## baddeleyite-type HfO2, C on the O site next to Ti on the Hf site, charge -2, on the O site with 4 Hf at 2.14 to 2.25 Å, atom: Hf with 6 O at 2.06 to 2.27 Å and 1 C at 2.17 Å, 2.2 Å from the defect
PBEsol ΔSCF on r2SCAN geometries results
remark: such values missed their lab check, which had only other elements; the frozen core may make Hf's shifts 10 to 20% too large
core-level Hf 4f binding-energy shift (relative to the perfect crystal): -1.14 eV

## V2AlC in P63/mmc, hexagonal, Ti on the vanadium site
PBEsol on r2SCAN geometries results
remark: not checked against measurements
solution energy (against bulk Ti and bulk V): -0.36 eV

## amorphous Si3N4 with 4.3 NH2 and 4.3 NH per nm², etch step (*N)3Si(NH2) + HF(g) + HF(g) → (*N)3SiF + HF(g) + NH3(g) (HF replacing NH2, with a second HF as the proton's relay), at a site where one Si atom starts bonded to N at 1.73, N at 1.73, N at 1.79, N at 1.79 Å, 1.16 nm² cell
transition-state theory on ωB97M-V//r2SCAN+rVV10 results
remark: r2SCAN+rVV10 missed its lab check on barriers; a higher saddle may lie on the way; its edge-sharing tetrahedra may be unusually reactive; one patch of a glass that a learned potential made; one site of one small amorphous model; the saddle covers only a later part of the step; the surface is metastable, as it has a lower form
log10 of the rate constant of crossing the barrier in s⁻¹ (from the adsorbed state, 25 °C): 0.1
log10 of the rate constant of crossing the barrier in s⁻¹ (from the adsorbed state, 250 °C): 5.3
log10 of the rate constant of crossing the barrier in s⁻¹ (from the adsorbed state, 600 °C): 8.1

## orthorhombic Ta3N5, Pt in an interstitial position
DFT (r2SCAN) results
Bader charge of the Pt atom (defect charge +4): 0.99 e
Bader charge of the Pt atom (defect charge +2): 0.45 e
Bader charge of the Pt atom (defect charge 0): -0.17 e

## 4H-SiC in P63mc, interstitial Pt, 4H polytype, charge +1, spin 1/2, about C1 symmetry, nucleus: C with 4 Si at 1.84 to 2.04 Å and 1 Pt at 2.18 Å, 3.38 Å from the atom with the most spin
r2SCAN on HSE06 geometries results
remark: in a test radical the isotropic part was over 25% off the all-electron value
isotropic ¹³C hyperfine coupling a: 5.95 MHz
axial ¹³C hyperfine coupling b (A∥ = a + 2b): 5.52 MHz

## w-AlN, Y on the Al site next to the Al vacancy, charge -2, spin 1/2, about Cs symmetry, nucleus: N with 4 Al at 1.88 to 1.91 Å, 2.88 Å from the atom with the most spin, mean of 2 alike
hybrid DFT (HSE06) results
principal ¹⁴N hyperfine value (smallest in size): 1.84 MHz
principal ¹⁴N hyperfine value (middle in size): 1.87 MHz
principal ¹⁴N hyperfine value (largest in size): 7.13 MHz
core-polarization part of the isotropic ¹⁴N hyperfine coupling: -1.56 MHz

## gaseous AsH2(NiPr2), name: (diisopropylamino)arsine
ωB97X-D3(BJ) results
shortest As-H distance (center to ligand): 1.522 Å
longest As-H distance (center to ligand): 1.536 Å
As-N distance: 1.834 Å
H-As-H angle: 92 degrees
smallest H-As-N angle: 96 degrees
largest H-As-N angle: 100 degrees

## amorphous InZnO_x (In/Zn = 1/2), O atom (bonded to 1 In and 3 Zn; 3.06 Å from the defect) at an O vacancy holding one H (charge +1; as H on metal; the missing O was bonded to 3 In and 2 Zn; nearest metals Zn at 1.9 Å, In at 2.1 Å, In at 2.5 Å, In at 2.7 Å and Zn at 2.7 Å)
DFT (r2SCAN) results
remark: not checked against measurements; a learned potential made the glass; without the cell's charged background, about 0.2 eV higher per unit of positive charge; with the core hole its sign may differ
initial-state O 1s binding-energy shift (relative to its element's mean in the defect-free film): 0.60 eV
initial-state O 1s binding-energy shift (relative to the same atom without the defect): 0.14 eV

## single Fe atom adsorbed on monolayer 1T-PtSe2
transition-state theory on HSE06//r2SCAN+rVV10 with r2SCAN+rVV10's prefactor results
remark: the same calculation in r2SCAN+rVV10 missed its lab check on barriers; the program warned about an electronic state; may depend on the cell and k-mesh
rate per path of hopping in the easiest direction (25 °C): 1.1e+07 s⁻¹
rate per path of hopping in the easiest direction (100 °C): 1.4e+08 s⁻¹
rate per path of hopping in the easiest direction (250 °C): 2.6e+09 s⁻¹
rate per path of hopping in the easiest direction (400 °C): 1.3e+10 s⁻¹

## zincite (ZnO), Li on the Zn site next to Li on the Zn site, defect charge -1, electron spin 1/2, point symmetry ~C1
r2SCAN on HSE06 geometries results
net spin on all the Li atoms: 0.00 electrons
net spin on all the O atoms: 0.93 electrons
net spin on all the Zn atoms: 0.07 electrons

## niobium diffusion in bulk body-centered cubic molybdenum
RPBE results
remark: the same calculation in r2SCAN missed its lab check
migration barrier of the pair of substitutional Nb and a vacancy on Mo sites: 1.23 eV

## a-GeS2, reaction S-S + CH3OH → S-OCH3 + H-S of one molecule with one S-S bond, one 2.06 Å site chosen for a low transition-state energy, attacked S having 1 S and 1 Ge nearest neighbours, leaving S having 1 S and 1 Ge, at an angle of 93° to the bond
r2SCAN+rVV10 results
remark: not checked against measurements; a learned potential made the glass
energy of the molecule beside the bond before it reacts (relative to the free gas and the empty glass): -0.23 eV